| crystal | symmetry | theory | remark | SrCu<sub>2</sub>O<sub>3</sub>–CaCu<sub>2</sub>O<sub>3</sub> mixing energy (Pmmn endmembers as reference) [meV/atom] |
|---|---|---|---|---|
| Cu<sub>4</sub>CaSrO<sub>6</sub> | Pmm2, #25 | r2SCAN meta-GGA | doubtful: it includes the strain energy of another functional's geometry | 2.889 |